With r²SCAN, we obtain for a Ga atom (neighbours O at 1.81, 1.87, 1.88 and 1.94 Å; nearest metal Ga at 2.89 Å; 2.6 Å from the defect) at an O vacancy (charge +2; the missing O was bonded to 2 In and 1 Ga; nearest metals Ga at 2.6 Å, In at 2.6 Å, In at 2.8 Å, In at 3.2 Å and In at 3.4 Å) in In-Ga-O in the amorphous phase (In:Ga at. ratio 2:1) (remark: not checked against measurements; a learned potential made the glass; includes a lasting rearrangement of the glass; without the cell's charged background, about 0.2 eV higher per unit of positive charge; with the core hole its sign may differ) a Ga 1s XPS binding energy shift (initial-state approximation) referenced to the mean of all Ga sites in the defect-free film of 0.40 eV and a Ga 1s BE shift (initial state only, same atom, defective minus pristine) of 0.43 eV.
Calculations on the reaction 2 N (adatoms) → N2(g) (desorption of a group V dimer) at two adatoms in neighbouring hollows (bare N and bare N) on clean Al0.25Ga0.75N(0001) with N adatoms (not counting the cost of moving one adatom there from the 2×2 pattern, 1.04 nm² cell) with HSE06-D3(BJ)//r2SCAN+rVV10 (remark: not checked against measurements; one random arrangement of the alloy) yield an energy of reaction to the separated products of 0.45 eV.
Calculations on the gas-phase oxygen transfer IrCl(CO)3 + N2O → IrOCl(CO)3 + N2 with transition-state theory with Eckart tunneling on r2SCAN-D4//ωB97X-D3(BJ) (remark: the same calculation in ωB97M-V missed its lab check on rates; part of the path wasn't followed, so the barrier may be higher; a far lower saddle may exist) yield a common logarithm of the high-pressure limiting rate coefficient in cm³ molecule⁻¹ s⁻¹ at 100 °C of -38.9, a common logarithm of the high-pressure limiting rate coefficient in cm³ molecule⁻¹ s⁻¹ at 200 °C of -33.3, a common logarithm of the high-pressure limiting rate coefficient in cm³ molecule⁻¹ s⁻¹ at 300 °C of -29.7 and a common logarithm of the high-pressure limiting rate coefficient in cm³ molecule⁻¹ s⁻¹ at 400 °C of -27.2.
Calculations on the band of the Ir-O stretch of O bonded to C and Ir (one mode per cell) at the reacting site before the step OMe* + H* → MeOH (earlier: MeOH dissociates at a bond to H) on clean (111) surface of iridium (1.0 nm² per periodic cell) with r2SCAN+rVV10 yield an average length of the bonds undergoing the stretching vibration of 1.969 Å and a Cartesian interatomic force constant along the bond of 13.0 eV/Å².
Calculations on initially bare bixbyite Y2O3(111), after replacing 4.6 O per nm² by 2 Br each (1.94 nm² cell) with r2SCAN+rVV10 (remark: a rebuilt layer, which a real surface needn't reach; from a provisional projection) yield a mean Br-Y ICOHP for added Br bonded to 3 Y of -2.32 eV and an ICOBI_avg (Br–Y) for added Br with 3 Br–Y bonds of 0.37.
With HSE, we obtain for N on P's site next to a vacancy of Ga in zinc-blende GaP (F-43m) (charge -2, spin 1/2, about C1 symmetry, nucleus: P with 3 Ga at 2.34 to 2.37 Å, with the most spin) (remark: the isotropic part lacks core polarization) a ³¹P A-tensor principal component of least magnitude of 411 MHz, a ³¹P principal hyperfine coupling constant (intermediate in magnitude) of 415 MHz and a ³¹P HFC A_zz (principal value of largest magnitude) of 832 MHz.
Calculations on the band of the antisymmetric Si-O stretch of O bonded to C and Si (mixed with the skeletal bend at Si bonded to C, N and two O; one mode per cell) at the reacting site after the step N-H* + Si(nPr)(OMe)3 → N-Si(nPr)(OMe)2* + MeOH on β-Si3N4(0001) with 6.0 NH2 and 6.0 NH per nm² (1.5 nm² cell) with rev-vdW-DF2 (remark: such values missed their lab check in r2SCAN+rVV10; the product may have lower forms) yield a band position (harmonic approximation) of 800 cm⁻¹.
With r2SCAN+rVV10, we obtain for Au_3/F-TiN(111) (full F layer on the next N sites) (lowest-energy structure found, unreacted with the surface) (remark: this method missed its lab check; rests on an intact structure that is metastable against reacting with the surface; an idealized termination) an excess energy per atom relative to the bulk metal of 2.18 eV and an average binding energy per atom of the supported cluster, free-atom reference (positive = bound) of 1.64 eV.
With r2SCAN on HSE06 geometries, we obtain for the Y-Al pair (Y(La)–Al(La)) in hexagonal lanthanum(III) oxide (#164) (charge +1, spin 1/2, about C1 symmetry, nucleus: Y with 7 O at 2.25 to 2.61 Å, part of the defect, 2.47 Å from the atom with the most spin) (remark: a lower, rearranged state exists; the isotropic part lacks core polarization) an isotropic part of the ⁸⁹Y hyperfine tensor of 6.58 MHz and an Y-89 axial HFCC b (A∥ = a_iso + 2b) of 0.20 MHz.
With r2SCAN+rVV10, we obtain for Re replacing Hf (Re(Hf)) in CdI2-type hafnium disulphide a shortest Re–S separation, defect charge +2 of 2.23 Å, a Re dopant offset from the lattice site at q = +2 of 0.36 Å, a shortest Re–S separation, defect charge +1 of 2.36 Å, a Re dopant offset from the lattice site at q = +1 of 0.13 Å, a shortest Re–S separation, defect charge 0 of 2.46 Å and a Re dopant offset from the lattice site at q = 0 of 0.01 Å.
With ωB97M-V/SMD//B3LYP-D4, we obtain for the aqueous cleavage of the Al-O bond of Al(OH)2(H2O)-OSi(OH)3 (a cluster model of a silicate of Al) by H2O2 (keeping its O-O bond) (3 further explicit waters, etchant at 1 mol/L, a path on which the metal first binds the new group) (remark: this method missed its lab check; includes the metal's uptake of water; the metal may hold too few waters; forms with a further bridge, which can be much lower, were left out) a TS3 electronic energy (H transfer, vs. free reactants) of -25.0 kJ mol⁻¹.
With r²SCAN, we obtain for the Na-Al pair (Na(i)–Al(Si)) in alpha-quartz silicon dioxide (charge 0, atom: Na with 6 O at 2.16 to 2.65 Å, part of the defect) a ground-state partial charge on sodium from Bader analysis of 0.87 e.